Calculated properties

1. monoclinic zirconium(IV) oxide, Cl-Ta pair (ClO–TaZr), charge +1, spin 1/2, on the O site with 3 Zr at a mean 2.09 Å, about C1 symmetry, nucleus: O with 1 Ta at 2.09 Å and 3 Zr at 2.17 to 2.26 Å, 2.09 Å from the atom with the most spin: DD-PBE0 on HSE06 geometries ¹⁷O Fermi contact term -1.72 MHz, anisotropic ¹⁷O hyperfine coupling constant b (A∥ = a + 2b) -3.58 MHz, ¹⁷O quadrupole coupling constant 1.07 MHz, Voronoi spin population of the atom 0.031 electrons
2. α-Al2O3 [R-3c], Hf on Al's site next to a vacancy of Al, charge +1, spin 3/2, about C1 symmetry, nucleus: O with 3 Al at 1.87 to 1.95 Å, with the most spin: PBEsol on HSE06 geometries (remark: the ground state is unsure) ¹⁷O Fermi contact term -9.02 MHz, anisotropic ¹⁷O hyperfine coupling constant b (A∥ = a + 2b) -31.9 MHz, ¹⁷O quadrupole coupling constant -9.37 MHz, Voronoi spin population of the atom 0.636 electrons
3. monoclinic hafnium(IV) oxide, Hg at the Hf position (HgHf), charge -3, spin 1/2, about C1 symmetry, nucleus: O with 3 Hf at 2.06 to 2.12 Å, 2.39 Å from the atom with the most spin: HSE06 (remark: this charge is never the stable one) ¹⁷O Fermi contact term -99.8 MHz, anisotropic ¹⁷O hyperfine coupling constant b (A∥ = a + 2b) -7.41 MHz, ¹⁷O quadrupole coupling constant 0.53 MHz, EFG asymmetry (Vxx − Vyy)/Vzz 0.66, Voronoi spin population of the atom 0.075 electrons, l = 0 projected spin population in the atom's PAW sphere 0.011 electrons
4. ordered Hf₀.₅Zr₀.₅O₂ [Pc], La-Mg pair (LaHf–MgHf), polar orthorhombic phase, Hf and Zr in alternate (001) planes, charge 0, spin 1/2, about C1 symmetry, nucleus: O with 2 Zr at 2.09 to 2.10 Å, 1 O at 2.15 Å and 1 Hf at 2.58 Å, with the most spin: HSE06 (remark: a lower, rearranged state exists) ¹⁷O Fermi contact term -47.4 MHz, anisotropic ¹⁷O hyperfine coupling constant b (A∥ = a + 2b) -96.6 MHz, ¹⁷O quadrupole coupling constant -9.72 MHz, EFG asymmetry (Vxx − Vyy)/Vzz 0.15, Voronoi spin population of the atom 0.609 electrons, l = 0 projected spin population in the atom's PAW sphere 0.010 electrons